Calculated properties

Ba2NbSi2 (Ibam, #72), (110) surface by r2SCAN+rVV10 => surface energy γ 0.6 J/m^2
GaAlSe2S (P-3m1, #164) by DFT-HSE06 => calculated energy gap 2.3 eV
Sc5Ni3 (P6_3/mcm, #193) by DFT-r2SCAN => net magnetization 0.0 μB per atom
CuMg(OH)4 (P-1) by r2SCAN+U+rVV10 => heat of formation -1.4 eV atom⁻¹
KB4CN3 (P6_3/mmc, #194) by DFT-r2SCAN => heat of formation -1.0 eV atom⁻¹
La16AuIn15O48 (P-1, #2) by r2SCANh => calculated E_g^SOC 2.41 eV, ρ_calc 7.28 g/cm3, decomposition energy (negative if stable) 22 meV atom⁻¹
BaPb2As2 (R-3m) by DFT-HSE06 => calculated energy gap 0.1 eV
BaSr11Fe8O24 (P4mm, #99) by r2SCAN+U => calculated energy gap 2.1 eV